Formula & Space group & System & Method & Calculated band-gap energy [eV] \\
\hline
monoclinic ordered InSbSe0.5S0.5Te2 & P2/m & fixed Bi2Sb2SeSTe4 cell & HSE06+D3(BJ) & 0.00 \\
orthorhombic LaYO$_{3}$ & Pnma & - & B3LYP & 6.64 \\